Simulation summary

Formula & Symmetry & Functional & Real part of the dielectric function at 633 nm & Imaginary part of the relative permittivity at 633 nm \\
\hline
monoclinic Au$_2$Ag$_3$La$_2$ & C2/m & DFT (r2SCAN) & -4.5 & 14 \\